First-principles data

According to PBEsol, CsYTe2 (cesium yttrium telluride) (P-3m1, no. 164) has a hole mass (harmonic mean over directions) of 0.318 m_e, a shear modulus (Hill average) of 16.14 GPa, a Young's modulus (Hill average) of 40.86 GPa, an elastic constant C11 of 47.15 GPa and an elastic constant C12 of 17.96 GPa. At the r2SCAN level, MgSnPAs (Cc, no. 9) shows a hole mass (harmonic mean over directions) of 0.255 m_e. According to r²SCAN+rVV10, RbNaZn2P2 (rubidium sodium zinc phosphide) (P-3m1, no. 164) has a hole mass (harmonic mean over directions) of 0.229 m_e. According to r2SCAN, Mg4HgZnTe6 (magnesium mercury zinc telluride) (P3m1, no. 156) has a hole mass (harmonic mean over directions) of 0.299 m_e. According to mBEEF, BaCaZnAs2 (barium calcium zinc arsenide) (Cmc21, no. 36) has a hole mass (harmonic mean over directions) of 0.368 m_e. According to mBJ, Ca2Cu4Te3Se (Cm, no. 8) has a hole mass (harmonic mean over directions) of 0.377 m_e. At the TASK level, Mg2Cd2Se2TeS (P1) shows a hole mass (harmonic mean over directions) of 0.555 m_e. At the PBEsol level, Zn2SeTe (P3m1) shows a hole mass (harmonic mean over directions) of 0.205 m_e, a shear modulus (Hill average) of 25.12 GPa, a Young's modulus (Hill average) of 65.57 GPa, an elastic constant C11 of 91.16 GPa and an elastic constant C12 of 41.59 GPa. According to PBEsol, Cs2NaInBr4 (cesium sodium indium bromide) (P2/m, no. 10) has a hole mass (harmonic mean over directions) of 0.968 m_e, a shear modulus (Hill average) of 6.49 GPa, a Young's modulus (Hill average) of 17.16 GPa, a Poisson's ratio (Hill average) of 0.321 and a longitudinal speed of sound in a polycrystal of 2.493 km/s. At the r2SCAN level, Li2ZnBrCl3 (Cm, no. 8) (remark: doubtful) shows a hole mass (harmonic mean over directions) of 1.916 m_e. At the LDA level, CaZnGeSe4 (I-4) shows a hole mass (harmonic mean over directions) of 1.094 m_e. According to LDA, KY2NbO6 (R3) (remark: doubtful) has a hole mass (harmonic mean over directions) of 2.523 m_e. At the rVV10 level, YScGeO5 (C2/c, no. 15) shows a hole mass (harmonic mean over directions) of 1.079 m_e. According to LDA, K2NaInI4 (potassium sodium indium iodide) (P2/m, no. 10) has a hole mass (harmonic mean over directions) of 0.992 m_e. According to PBEsol, Al6N5P (P31m, no. 157) (remark: doubtful) has a hole mass (harmonic mean over directions) of 0.814 m_e. According to r2SCAN, Al5PSb4 (I-4) has a hole mass (harmonic mean over directions) of 0.243 m_e.